First-principles data

ZrNbN₂ (No. 123), +0.75% axial strain in the [100] direction | GGA-PBE | calculated band-gap energy: 0.00 eV
Sn₂Si₄C₃Ge₃ (No. 8), -2.4% (010) biaxial strain | GGA-PBEsol | calculated band-gap energy: 0.00 eV
anatase-type ZrO2 (I41/amd) | DFT-LDA | calculated band-gap energy: 3.89 eV; vs measured: ZrO2 (phase not stated): band gap = 5.8 eV (indirect)
MgCdZn₂O₄ (No. 25), -3% biaxial strain in (100), no Poisson relaxation | r²SCAN | calculated band-gap energy: 1.38 eV